## Rb4CaCl6 (space group R-3c)
a search for hops corrected in HSE06 (with a learned potential, which alone relaxed some or all structures) results
migration barrier for Cl by vacancies along the easiest path, by HSE06: 0.368 eV

## Rb4MgCl6 (space group R-3c)
a search for hops corrected in HSE06 (with a learned potential, which alone relaxed some or all structures) results
migration barrier for Cl by vacancies along the easiest path, by HSE06: 0.339 eV